Formula & Space group & Case & Theory & Remark & Result \\
\hline
Rh₃Mn₂Ge & P3̄m1 & - & BEEF-vdW & - & magnetization M 1.50 μB per atom \\
Ca2AuGa & Amm2 & (010) surface, 8.2 Å film & PET-OMAD-S (machine-learned potential) & - & specific surface energy 0.68 J/m^2 \\
InHf₅ & P4/mmm & - & rev-vdW-DF2 & - & near-Fermi-level density of states (DOS, window half-width ≈ 0.2 eV) 1.172 states/eV per atom \\
RhNi3 & Pmmn & (100) surface, 8.2 Å film & DFT (PBEsol) & - & magnetization M 0.77 μB per atom \\
InScS₂ & R3̄m & Pb dopant on an In site, site fraction 1/7 & DFT-LDA & doubtful & M_tot per cell 0.332 μB; largest atomic spin magnetic moment 0.109 μB \\
CaLa2Au6 & P6/mmm & - & vdW-DF2 & - & near-Fermi-level density of states (DOS, window half-width ≈ 0.4 eV) 0.636 states/eV per atom \\
SnPtCa(101̄0) slab & P6̄2m & d_slab = 6.4 Å & r2SCAN+SOC & - & near-Fermi-level density of states (DOS, window half-width ≈ 0.2 eV) 0.432 states/eV per atom \\
Al₈Mo₂Nb & - & (100)-cut slab, approximately 14 Å thick, indexed in the ordered unit cell, with Cu on the outermost Al sites & rev-vdW-DF2 & - & computed energy gap 0.00 eV \\
CsPH & P1 & K dopant on a Cs site (10-fold site), site fraction 1/12 & hybrid DFT (HSE06) & - & computed widest band gap in the vicinity of the Fermi level 2.698 eV; computed HOMO-LUMO energy gap ΔEHL 2.698 eV \\
Sc₃O(101̄0) slab & R3̄c & d_slab = 4.8 Å & DFT (PBEsol) & - & specific surface energy 1.37 J/m^2 \\
Na4MoN2SO & P1 & - & DFT (PBEsol) & - & enthalpy of formation -0.92 eV/atom \\
alpha-copper diarsenate & - & neutral vacancy on the O sublattice (site 3 of 4), periodic cell with 44 atoms & DFT (r2SCAN) & not the ground state; doubtful & computed widest band gap in the vicinity of the Fermi level 0.647 eV \\
In₂Cu₅Ni & P4/mmm & neutral O interstitial, periodic cell with 32 atoms & DFT (r2SCAN) & - & maximum atomic displacement in the host lattice 0.256 Å \\
MoIr5Al4 & P4/mmm & (101) surface, 8.6 Å film & hybrid DFT (HSE06) & - & work function 3.91 eV \\
KGeF₂Cl(010) slab & P2₁/m & d_slab = 5.9 Å & hybrid DFT (HSE06) & - & ionization energy 6.75 eV \\
In₂Mg₅Sr(010) slab & Immm & d_slab = 8.7 Å & DFT (PBEsol) & doubtful & near-Fermi-level density of states (DOS, window half-width ≈ 0.2 eV) 0.501 states/eV per atom \\